First-principles data

## Li3Mg2 (space group C2/m)
GGA-PBE results
smallest interatomic separation: 2.906 angstrom

## Ge2BiSbTe5 (space group Cm)
GGA-PBE results
smallest interatomic separation: 2.731 angstrom

## Hf6C5 (space group C2/m)
GGA-PBEsol results
smallest interatomic separation: 2.213 angstrom

## anti-CdCl2-type Cs2O (space group R-3m), (11-20) surface, 6.2 Å film
r²SCAN results
remark: doubtful
smallest interatomic separation: 2.558 angstrom

## La2CdSnO6 (space group P21/c)
GGA-PBEsol results
smallest interatomic separation: 2.009 angstrom

## HfZrO4 (space group Pc)
GGA-PBE results
smallest interatomic separation: 2.042 angstrom

## SnGeSiN4 (space group P21/m)
LDA results
smallest interatomic separation: 1.719 angstrom

## W5Mo2 (space group C2/m)
GGA-PBE results
smallest interatomic separation: 2.747 angstrom

## WAs2 (space group C2/m)
GGA-PBE results
smallest interatomic separation: 2.471 angstrom

## SnGeO4 (space group P21/c)
GGA-PBE results
smallest interatomic separation: 1.888 angstrom

## Ga2AlNP2 (space group Cm)
GGA-PBE results
smallest interatomic separation: 1.895 angstrom

## Hf2GaSi(100) surface (space group Pmn21), t_film = 3.7 Å
GGA-PBEsol results
remark: doubtful
smallest interatomic separation: 2.561 angstrom

## Sb2STe2 (space group C2/m)
GGA-PBE results
smallest interatomic separation: 2.650 angstrom

## Sr2ZnWO6 (space group P21/c)
GGA-PBEsol results
smallest interatomic separation: 1.924 angstrom

## Cd3ZnS2Se2 (space group Cm)
GGA-PBE results
smallest interatomic separation: 2.439 angstrom

## Cd4SeTe3 (space group Cm)
GGA-PBE results
smallest interatomic separation: 2.717 angstrom

## MoFeAl6 (space group C2/m)
GGA-PBEsol results
smallest interatomic separation: 2.599 angstrom

## HgSb4 (space group P21/c)
GGA-PBE results
smallest interatomic separation: 2.804 angstrom

## InGaS3 (space group Cm)
GGA-PBE results
smallest interatomic separation: 2.343 angstrom

## NbReGe4 (space group C2/m)
GGA-PBEsol results
smallest interatomic separation: 2.692 angstrom

## La4N3H3 (space group P2/m)
GGA-PBEsol results
smallest interatomic separation: 2.323 angstrom

## Li2Ag5 (space group C2/m)
GGA-PBE results
smallest interatomic separation: 2.753 angstrom

## Ag3O4 (space group P21/c)
GGA-PBEsol results
smallest interatomic separation: 2.025 angstrom

## ZrTiO4 (space group C2/m)
GGA-PBEsol results
smallest interatomic separation: 1.758 angstrom